Computed values

At the HSE06 level, NbSe$_2$Br$_2$ (P$\bar{1}$, no. 2) shows a calculated least direct gap of 1.78 eV.
At the r2SCAN level, TaAu2 (I4/mmm) shows a formation energy of -0.1 eV/atom.
At the HSE06 level, sodium antimonite (C2/c, no. 15) shows a net magnetic moment of 0.0 μB/atom.
At the r2SCAN level, Tc$_3$As$_7$ (technetium arsenide) (Cmcm, no. 63) shows a net magnetic moment of 0.0 μB/atom.
As measured, NbS2 (phase not stated) has a formation enthalpy of -356 kJ/mol (298.15 K). According to r2SCAN, 2H-NbS2 (P63/mmc) (no spin) has a formation energy of -1.2 eV/atom.
According to r2SCAN, TlAgTe (thallium silver telluride) (F$\bar{4}$3m, no. 216) has a density of 8.33 g/cm³, an energy above competing phases of 81 meV/atom and a cohesive energy of 2.59 eV/atom.
According to isotropic Eliashberg theory in PBEsol, C15 CuBe$_2$ has a superconducting temperature by isotropic Eliashberg theory of 0.0 K.
At the r2SCAN+rVV10 level, LiZrPdTl intermetallic (F$\bar{4}$3m, no. 216) shows a lowest optical vibration at Γ of 136 cm⁻¹ and a highest vibration at Γ, with the longitudinal shift of 372 cm⁻¹.
At the r2SCAN level, Hf$_4$Nb$_3$H (hafnium niobium hydride) (I$\bar{4}$m2, no. 119) shows a formation energy of 0.0 eV/atom.
At the r2SCAN level, half-Heusler LiGaSn (F$\bar{4}$3m, no. 216) shows a density of 4.98 g/cm³, an energy above competing phases of 63 meV/atom, a cohesive energy of 2.81 eV/atom and a states at Fermi level of 0.03 per eV per atom.
According to r2SCAN, thallium bismuth sulfide (R3m, no. 160) has a formation energy of -0.5 eV/atom.
At the r2SCAN level, LuPt$_2$B (lutetium platinum boride) (P6$_2$22, no. 180) shows a density of 15.17 g/cm³, an energy above competing phases of -77 meV/atom, a cohesive energy of 6.55 eV/atom and a states at Fermi level of 0.19 per eV per atom.
According to r2SCAN, U$_2$Os$_3$Ga intermetallic (P6$_3$/mmc, no. 194) has a spin polarisation of the current, negative for the minority spin of -10 %, a lowest plasma frequency of any direction of 2.44 eV, a highest plasma frequency of any direction of 3.38 eV, a resistivity times mean free path of 16.0 10⁻¹⁶ Ω m², a resistivity times mean free path, along the best axis of 11.1 10⁻¹⁶ Ω m² and a resistivity times mean free path, along the worst axis of 20.5 10⁻¹⁶ Ω m².
According to HSE06, NaAgMgTe2 (Pmc21) has a calculated band gap of 1.9 eV.
At the r2SCAN, static, by perturbation theory level, Cs$_2$PoSe$_3$ (Cm, no. 8) shows a powder-averaged static d of 68.63 pm/V and a largest static d for like polarisations of 158.84 pm/V.
According to r2SCAN, for the best-conducting or the mean polarisation, ScTi$_3$Fe$_8$Si$_4$ (scandium titanium iron silicide) (Pm$\bar{3}$m, no. 221) (remark: above a zero of ε1 at 0.43 eV that is too damped to count) has an energy of the lowest plasmon for the best-conducting or the mean polarisation of 21.13 eV.
According to r2SCAN, MgZn$_2$TeO$_6$ (R3, no. 146) has a density of 5.88 g/cm³ and a cohesive energy of 4.13 eV/atom.
According to r2SCAN+rVV10, Bi3O2SBr3 (P4mm) has a density-of-states mass of the electrons of 0.44 mₑ, an electron mass in the lightest direction of 0.26 mₑ, an electron mass in the heaviest direction of 1.73 mₑ, an electrons' distance to the next band at their edge of 0.68 eV, a density-of-states mass of the holes of 0.94 mₑ and a hole mass in the lightest direction of 0.14 mₑ.
According to r2SCAN+rVV10 with independent particles and r2SCAN+rVV10's gap, where absorption reaches 1 per μm, BaSrAs$_2$ (barium strontium arsenide) (P6$_3$/mmc, no. 194) has a photon energy at which absorption reaches 1 per μm of 0.52 eV.
At the r2SCAN+rVV10 level, lithium tellurite (C2/c, no. 15) shows a density-of-states mass of the electrons of 3.82 mₑ, an electron mass in the lightest direction of 1.39 mₑ, an electrons' distance to the next band at their edge of 0.50 eV, a density-of-states mass of the holes of 5.84 mₑ, a hole mass in the lightest direction of 3.26 mₑ and a hole mass in the heaviest direction of 8.80 mₑ.
At the r2SCAN level, NaZn$_3$ScS$_5$ (sodium zinc scandium sulfide) (R3m, no. 160) shows a net magnetic moment of 0.0 μB/atom.
According to isotropic Eliashberg theory in PBEsol, Ta$_2$RuH (tantalum ruthenium hydride) (I4/mcm, no. 140) has a superconducting temperature by isotropic Eliashberg theory of 10.1 K.
At the r2SCAN level, DyMg5CuAg3 (R3m) shows a formation energy of -0.2 eV/atom.
According to PBEsol, Reuss's bound at 300 K, HgPb$_5$Bi$_2$ intermetallic (Pmmm, no. 47) has a Reuss bulk modulus at 300 K by PBEsol of 43.7 GPa.
At the HSE06 level, zinc hexafluorostannate (R$\bar{3}$, no. 148) shows a calculated band gap of 6.4 eV.
According to optB86b-vdW, Ti4CCl4 (P-3m1) has a volume of 17 Å³/atom.
According to r2SCAN+rVV10, TlNiTiTe$_3$ (thallium nickel titanium telluride) (P2$_1$/m, no. 11) has a density of 7.35 g/cm³, an energy above competing phases of 17 meV/atom, a cohesive energy of 3.82 eV/atom and a states at Fermi level of 0.51 per eV per atom.
At the a calculation of effective masses (r2SCAN on HSE06's structure, without spin-orbit coupling) level, CuZn4PS3 (P3m1) shows a mean hole mass of 0.28 mₑ, a density-of-states mass of the electrons of 0.17 mₑ, an electron mass in the lightest direction of 0.18 mₑ, an electron mass in the heaviest direction of 0.20 mₑ, an electrons' distance to the next band at their edge of 0.71 eV and a density-of-states mass of the holes of 1.13 mₑ.
According to PBE, NaCd$_3$ intermetallic (Pm$\bar{3}$m, no. 221) has a volume of 24 Å³/atom.
According to r2SCAN, Ti$_2$Ru intermetallic (I4/mmm, no. 139) has a volume of 15 Å³/atom.
According to r2SCAN, Nb2MoGe2 (P4/mbm) has a net magnetic moment of 0.0 μB/atom.
At the PBEsol level, PdAs$_3$ (palladium arsenide) (Im$\bar{3}$, no. 204) shows a volume of 20 Å³/atom.